Computed values

## GaInTe2 in P-6m2, hexagonal
r2SCAN results
remark: doubtful: it includes the strain energy of another functional's geometry
formation energy from the elements: -0.44 eV atom⁻¹

## Nb2Ti5N7 in C2/m, monoclinic, C2/m-type order, 48% pairs of dissimilar atoms
PBE results
formation energy from the elements: -1.51 eV atom⁻¹

## Mg3Cd3S5Se in P3m1
SevenNet-l3i5 (machine-learned potential) results
formation energy from the elements: -1.00 eV atom⁻¹

## Zr3CN2 in C2/m, monoclinic, C2/m-type order, 44% pairs of dissimilar atoms
r2SCAN results
formation energy from the elements: -1.73 eV atom⁻¹

## Pb2GeSiO8 in Pmmm, orthorhombic
PBEsol results
formation energy from the elements: -1.34 eV atom⁻¹

## Zr3HfS8 in P-4m2, tetragonal
SevenNet-0 (machine-learned potential) results
formation energy from the elements: -1.39 eV atom⁻¹

## ScHgF4 in R-3m, rhombohedral
PBEsol results
formation energy from the elements: -2.83 eV atom⁻¹

## WAu2S4 in C2/m, monoclinic
PET-MAD-S 1.6 (machine-learned potential) results
remark: doubtful: it includes the strain energy of another functional's geometry
formation energy from the elements: -0.15 eV atom⁻¹

## Ti2Pb2Te5 in P-3m1, trigonal
r2SCAN+rVV10 results
remark: doubtful: it includes the strain energy of another functional's geometry
formation energy from the elements: -0.58 eV atom⁻¹

## WC-type MoN in P-6m2
PBE+D3(BJ) results
formation energy from the elements: -0.43 eV atom⁻¹
experiment: MoN (phase not stated): formation enthalpy -70 kJ/mol

## InCuAg in P3m1, trigonal
SevenNet-l3i5 (machine-learned potential) results
formation energy from the elements: 0.07 eV atom⁻¹

## Ba2TiSnO6 in P4mm
PBEsol results
formation energy from the elements: -2.77 eV atom⁻¹

## ZnCdMg2Se4 in P4/mmm, tetragonal
SevenNet-l3i5 (machine-learned potential) results
formation energy from the elements: -0.81 eV atom⁻¹

## Ti2V2Si3Hf in Pmmm, orthorhombic
r2SCAN results
formation energy from the elements: -0.40 eV atom⁻¹

## Sc3B5N8 in P3m1
PET-OMat-S (machine-learned potential) results
remark: doubtful: it includes the strain energy of another functional's geometry
formation energy from the elements: -0.45 eV atom⁻¹

## MgSiSb2 in Pna21, orthorhombic
LDA results
formation energy from the elements: -0.01 eV atom⁻¹

## Na6CSe in P-6m2, hexagonal
PBE+D3(BJ) results
remark: doubtful: it includes the strain energy of another functional's geometry
formation energy from the elements: 0.13 eV atom⁻¹

## AlGa4BN6 in Cm, monoclinic
MACE-MPA-0 (machine-learned potential) results
formation energy from the elements: -0.64 eV atom⁻¹

## Ir3TiO8 in P2/m, monoclinic
r2SCAN results
remark: doubtful: it includes the strain energy of another functional's geometry
formation energy from the elements: -1.50 eV atom⁻¹

## AlNiCoCu in F-43m, cubic
PW91 results
remark: not the ground state; doubtful: it includes the strain energy of another functional's geometry
formation energy from the elements: -0.18 eV atom⁻¹

## CrWO6 in Pm, monoclinic
PBE+D3(BJ) results
formation energy from the elements: -1.82 eV atom⁻¹

## C40 tungsten disilicide
PBEsol results
formation energy from the elements: -0.38 eV atom⁻¹
experiment: WSi2 (MoSi2-type, C11b, I4/mmm): formation enthalpy -92 kJ/mol (298 K)

## In7P3Sb4 in R3m, rhombohedral
PET-MAD-S 1.6+D3(BJ) (machine-learned potential) results
formation energy from the elements: -0.22 eV atom⁻¹

## TiPbCSe in R3m, rhombohedral
r2SCAN results
remark: doubtful: it includes the strain energy of another functional's geometry
formation energy from the elements: -0.06 eV atom⁻¹

## Mo3WSeTe7 in P3m1, trigonal
PBE results
remark: doubtful: it includes the strain energy of another functional's geometry
formation energy from the elements: -0.19 eV atom⁻¹

## WMoGe2Si2 in Cm
SCAN results
formation energy from the elements: -0.20 eV atom⁻¹

## SnMg4SiO8 in P3m1, trigonal
revTPSS results
formation energy from the elements: -2.46 eV atom⁻¹

## MoW4N5 in P-6m2, hexagonal
MACE-MPA-0 (machine-learned potential) results
formation energy from the elements: -0.29 eV atom⁻¹

## CoRuV2Ge2 in Pmn21, orthorhombic
PBE results
formation energy from the elements: -0.20 eV atom⁻¹

## GaInS2 in P-3m1, trigonal
PET-OMAD-S+D3(BJ) (machine-learned potential) results
formation energy from the elements: -0.63 eV atom⁻¹

## ZrHf3O8 in P-4m2, tetragonal
r2SCAN results
remark: doubtful: it includes the strain energy of another functional's geometry
formation energy from the elements: -3.74 eV atom⁻¹

## NiCoSi2 in Pmc21, orthorhombic
SevenNet-0 (machine-learned potential) results
formation energy from the elements: -0.56 eV atom⁻¹